Simulation summary

1. thermal ALD of Ir on Ir(111) from Ir(CH2CHCH2)3, then H2O, doses: 10 Pa for 2 s then 100 Pa for 10 s, with 5 s purges: a mean-field microkinetic model on optB88-vdW//rev-vdW-DF2 (worse than guessing on published processes) (remark: this model missed its lab check; the precursor already loosens a ligand as it lands; the model has no sink for the precursor's carbon, so any that stays limits growth; no growth of Ir, with solid C favoured; that may be false, as this functional puts deposition too far uphill; not yet steady) net Ir deposition per ALD cycle at 100 °C 0.012 atoms/nm²